Simulation summary

HSE06 on r2SCAN geometries gives an In atom (bonded to 5 O; to 6 O without the defect; 2.56 Å from the defect) at an O vacancy (charge +2; the missing O was bonded to 1 In, 1 Ga and 2 Zn; nearest metals Zn at 1.9 Å, Zn at 2.2 Å, Ga at 2.4 Å, In at 2.6 Å and Zn at 3.1 Å) in amorphous 5:1:6 indium-gallium-zinc oxide (remark: such values missed their lab check, which had only other elements; a learned potential made the glass; the sign means little, as η is near 1) a ¹¹⁵In quadrupolar coupling constant C_Q of 221 MHz. HSE06 on r2SCAN geometries gives an In atom (bonded to 5 O and 1 H; to 6 O without the defect; 1.99 Å from the defect) at an O vacancy holding two H (charge +2; as one H on metal and a hydroxyl; the missing O was bonded to 2 In and 2 Zn; nearest metals In at 2.1 Å, In at 2.2 Å, Zn at 2.6 Å, Zn at 3.1 Å and Zn at 3.2 Å) in amorphous 2:1:3 indium-gallium-zinc oxide (remark: such values missed their lab check, which had only other elements; a learned potential made the glass) a ¹¹⁵In quadrupolar coupling constant C_Q of -174 MHz. LAK on r2SCAN geometries gives an In atom (bonded to 6 O; 3.92 Å from the defect) at an O vacancy holding one H (charge +1; as H on metal; the missing O was bonded to 2 In and 2 Zn; nearest metals Zn at 1.9 Å, In at 2.2 Å, In at 2.3 Å, Zn at 2.7 Å and In at 3.8 Å) in amorphous InZnO_x (In/Zn = 5/1) (remark: such values missed their lab check, which had only other elements; a learned potential made the glass) a ¹¹⁵In quadrupolar coupling constant C_Q of 158 MHz. r2SCAN with semicore states gives an In atom (bonded to 6 O at 2.08 to 2.39 Å) in amorphous InGaO_x (In/Ga = 2/1) (defect-free, quenched sample 3) (remark: such values missed their lab check, which had only other elements; a learned potential made the glass) a ¹¹⁵In quadrupolar coupling constant C_Q of -129 MHz. HSE06 on r2SCAN geometries gives an In atom (bonded to 6 O; 3.03 Å from the defect) at an O vacancy holding two H (charge +2; as one H on metal and a hydroxyl; the missing O was bonded to 2 In and 1 Ga; nearest metals Ga at 1.8 Å, In at 2.3 Å, In at 2.9 Å, In at 3.7 Å and Ga at 3.7 Å) in amorphous InGaO_x (In/Ga = 1/1) (remark: such values missed their lab check, which had only other elements; a learned potential made the glass) a ¹¹⁵In quadrupolar coupling constant C_Q of 176 MHz. LAK on r2SCAN geometries gives an In atom (bonded to 7 O; 3.79 Å from the defect) at an O vacancy holding one H (charge +1; as H on metal; the missing O was bonded to 1 Ga and 3 Zn; nearest metals Zn at 2.0 Å, Zn at 2.2 Å, Ga at 2.3 Å, Zn at 2.7 Å and Zn at 3.3 Å) in amorphous In-Ga-Zn oxide (In:Ga:Zn = 2:1:2) (remark: such values missed their lab check, which had only other elements; a learned potential made the glass) a ¹¹⁵In quadrupolar coupling constant C_Q of -85 MHz. LAK on r2SCAN geometries predicts that an In atom (bonded to 5 O; to 6 O without the defect; 2.20 Å from the defect) at an O vacancy (charge 0; the missing O was bonded to 3 In and 1 Zn; nearest metals In at 1.7 Å, In at 2.2 Å, Zn at 2.3 Å, In at 2.7 Å and Zn at 3.4 Å) in amorphous InZnO_x (In/Zn = 2/1) (remark: such values missed their lab check, which had only other elements; a learned potential made the glass; it may ionize in a larger cell) has a ¹¹⁵In quadrupolar coupling constant C_Q of 160 MHz. HSE06 on r2SCAN geometries predicts that an In atom (with a share of the trapped electrons; neighbours O at 2.08, 2.20, 2.23 and 2.27 Å; nearest metal In at 3.09 Å; 1.98 Å from the defect) at an O vacancy (charge 0; the missing O was bonded to 4 In; nearest metals In at 1.7 Å, In at 2.0 Å, In at 2.3 Å, In at 2.7 Å and In at 3.4 Å) in amorphous In2O3 (remark: such values missed their lab check, which had only other elements; a learned potential made the glass) has a ¹¹⁵In quadrupolar coupling constant C_Q of -144 MHz and an asymmetry parameter of the nuclear quadrupole interaction of 0.81. DFT-r2SCAN predicts that an In atom (bonded to 6 O; to 5 O without the defect; 3.96 Å from the defect) at interstitial H (charge +1; as a hydroxyl; nearest metals Ga at 2.5 Å, In at 2.6 Å, Ga at 2.6 Å, Ga at 2.7 Å and In at 2.8 Å) in amorphous InGaO_x (In/Ga = 1/5) (remark: such values missed their lab check, which had only other elements; a learned potential made the glass) has a ¹¹⁵In quadrupolar coupling constant C_Q of 274 MHz and an asymmetry parameter of the nuclear quadrupole interaction of 0.54. DFT-r2SCAN predicts that an In atom (bonded to 5 O; 3.73 Å from the defect) at an O vacancy holding one H (charge -1; as H on metal; the missing O was bonded to 2 In, 1 Ga and 1 Zn; nearest metals Zn at 1.8 Å, Ga at 2.0 Å, In at 2.2 Å, In at 2.6 Å and In at 3.3 Å) in amorphous In-Ga-Zn oxide (In:Ga:Zn = 3:2:1) (remark: such values missed their lab check, which had only other elements; a learned potential made the glass; it may ionize in a larger cell; metals trap two of the electrons, and in HSE06 such forms are almost never as stable as charge +1; includes a lasting rearrangement of the glass; the sign means little, as η is near 1) has a ¹¹⁵In quadrupolar coupling constant C_Q of 241 MHz and an asymmetry parameter of the nuclear quadrupole interaction of 0.99. DFT-r2SCAN predicts that an In atom (bonded to 6 O; 3.71 Å from the defect) at an O vacancy holding two H (charge 0; as two H on metals; the missing O was bonded to 2 In and 1 Ga; nearest metals In at 1.8 Å, In at 2.1 Å, Ga at 2.9 Å, In at 3.2 Å and In at 3.5 Å) in amorphous In-Ga-Zn oxide (In:Ga:Zn = 10:1:1) (remark: such values missed their lab check, which had only other elements; a learned potential made the glass) has a ¹¹⁵In quadrupolar coupling constant C_Q of -252 MHz and an asymmetry parameter of the nuclear quadrupole interaction of 0.74. DFT-r2SCAN gives an In atom (bonded to 6 O; 3.85 Å from the defect) at an O vacancy holding two H (charge 0; as two H on metals; the missing O was bonded to 1 In, 2 Ga and 1 Zn; nearest metals Ga at 1.7 Å, Zn at 1.8 Å, In at 2.2 Å, Ga at 3.1 Å and In at 3.7 Å) in amorphous 2:1:1 indium-gallium-zinc oxide (remark: such values missed their lab check, which had only other elements; a learned potential made the glass) a ¹¹⁵In quadrupolar coupling constant C_Q of 104 MHz and an asymmetry parameter of the nuclear quadrupole interaction of 0.69. DFT-r2SCAN gives an In atom (bonded to 5 O; to 6 O without the defect; 3.85 Å from the defect) at interstitial H (charge -1; as H on metal; nearest metals Ga at 1.5 Å, Ga at 1.9 Å, Ga at 2.8 Å, In at 3.0 Å and Ga at 3.1 Å) in amorphous InGaO_x (In/Ga = 1/2) (remark: such values missed their lab check, which had only other elements; a learned potential made the glass; usually not the lowest form at this charge) a ¹¹⁵In quadrupolar coupling constant C_Q of -270 MHz and an asymmetry parameter of the nuclear quadrupole interaction of 0.65. HSE06 on r2SCAN geometries gives an In atom (bonded to 5 O and 1 H; to 6 O without the defect; 2.09 Å from the defect) at an O vacancy holding two H (charge +2; as one H on metal and a hydroxyl; the missing O was bonded to 3 In and 1 Zn; nearest metals In at 2.2 Å, In at 2.4 Å, Zn at 2.5 Å, In at 3.1 Å and In at 3.2 Å) in amorphous 1:3:6 indium-gallium-zinc oxide (remark: such values missed their lab check, which had only other elements; a learned potential made the glass) a ¹¹⁵In quadrupolar coupling constant C_Q of 222 MHz. DFT-r2SCAN gives an In atom (bonded to 5 O; 3.29 Å from the defect) at an O vacancy with one H 2.5 Å away (charge -1; as H on metal; the missing O was bonded to 2 In, 1 Ga and 1 Zn; the metals nearest to the vacant site are In at 1.8 Å, In at 1.9 Å, In at 2.7 Å, In at 3.3 Å and Ga at 3.6 Å) in amorphous 5:1:3 indium-gallium-zinc oxide (remark: such values missed their lab check, which had only other elements; a learned potential made the glass; it may ionize in a larger cell; metals trap two of the electrons, and in HSE06 such forms are almost never as stable as charge +1) a ¹¹⁵In quadrupolar coupling constant C_Q of -207 MHz and an asymmetry parameter of the nuclear quadrupole interaction of 0.65. DFT-r2SCAN gives an In atom (bonded to 6 O; 3.86 Å from the defect) at an O vacancy holding one H (charge -1; as H on metal; the missing O was bonded to 4 In; nearest metals In at 1.9 Å, In at 1.9 Å, In at 2.2 Å, In at 2.7 Å and In at 3.9 Å) in amorphous 4:1:1 indium-gallium-zinc oxide (remark: such values missed their lab check, which had only other elements; a learned potential made the glass; it may ionize in a larger cell; metals trap two of the electrons, and in HSE06 such forms are almost never as stable as charge +1) a ¹¹⁵In quadrupolar coupling constant C_Q of -192 MHz and an asymmetry parameter of the nuclear quadrupole interaction of 0.84.